Simulation summary

| Formula | Symmetry | System | Theory | Remark | E_f [eV atom⁻¹] |
|---|---|---|---|---|---|
| Ni2PdCuSn4 | P-3m1 | - | AM05 | doubtful: it includes the strain energy of another functional's geometry | -0.3 |
| Cu3Ag | Pmm2, No. 25 | - | SevenNet-l3i5 (machine-learned potential) | - | 0.1 |
| GaNi6Si | P4/mmm | - | PBEsol | - | -0.4 |
| MnFe2Ni2Ir7 | Cmm2, No. 35 | - | PET-OMat-S (machine-learned potential) | - | 0.0 |
| RbMg4Bi3 | P4/mmm, No. 123 | - | r2SCAN | - | -0.5 |
| BeAg2PbTe4 | Ama2, No. 40 | - | r2SCAN | - | -0.2 |
| CuZnO2 | Pmmn, No. 59 | - | LDA | doubtful: it includes the strain energy of another functional's geometry | -1.1 |
| LiYI4 | P-1, No. 2 | - | PET-OMat-S+D3(BJ) (machine-learned potential) | - | -1.7 |
| CrVF6 | R-3, No. 148 | - | RPA@r²SCAN | - | -2.9 |
| KTlHg2Sb2 | P-3m1, No. 164 | - | r2SCAN | - | -0.2 |
| Sc3CuPt | P2/m, No. 10 | - | LDA | doubtful: it includes the strain energy of another functional's geometry | -0.6 |
| Ga4Bi2SeS | I-4m2, No. 119 | - | HSE06 | - | -0.1 |
| MgHgZn2Te4 | Aem2, No. 39 | - | PBEsol | - | -0.4 |
| YCr2Ge2 | I4/mmm, No. 139 | - | r2SCAN | - | -0.5 |
| Pb5Se4Te | I4/m, No. 87 | - | SOGGA | - | -0.5 |
| CaCuSb2 | P4/nmm, No. 129 | - | PET-OMat-S (machine-learned potential) | - | -0.5 |
| MgZr2ScRu2 | I4/mmm, No. 139 | - | PET-OMAD-S (machine-learned potential) | - | -0.4 |
| MnCoIn | I4mm | - | LDA | - | 0.2 |
| Sn2Re2S3Te5 | P3m1 | - | mBEEF | doubtful: it includes the strain energy of another functional's geometry | 0.2 |
| K4LiCuAsP | Cm, No. 8 | - | PET-OMAD-S (machine-learned potential) | - | -0.4 |
| Ga2AlB2As5 | R3m, No. 160 | R3m ordered phase, 30% dissimilar pairs | PBEsol | - | 0.0 |
| Zn6SnSSe6 | R3m, No. 160 | - | r²SCAN+rVV10 | - | -0.6 |
| W3TiS6Te2 | Imm2, No. 44 | - | r²SCAN+D3(BJ) | - | -0.8 |
| YAl | Cmcm, No. 63 | - | PBEsol | - | -0.4 |